Computed values

compound & space group & system & method & calculated electronic band gap [eV] \\
\hline
rhombohedral ClCsF6 & R-3m, no. 166 & - & revTPSS & 3.25 \\
VTi3Si2Ge2 & Pm & on the lattice of ZrTi3Si2Ge2 & r2SCAN & 0.00 \\
BeZn3Hg2S5Se & Cm & - & HSE06 & 1.69 \\
hexagonal Nb-Ir-Zn compound NbIrZn & P-62m, no. 189 & - & vdW-DF-C09 & 0.00 \\
trigonal Cs3RbNa2P2 (cesium rubidium sodium phosphide) & P3m1, no. 156 & - & LDA (VWN) & 0.23 \\
tetragonal Zr-Al compound Zr2Al3 & P4/m, no. 83 & - & r2SCAN & 0.00 \\
orthorhombic CaO2 (calcium oxide) & Cmcm, no. 63 & - & LDA & 2.17 \\
tetragonal AgBeNaSe4Si & I-4, no. 82 & uniaxially strained by -2.4% along [110] & RS-DDH & 2.81 \\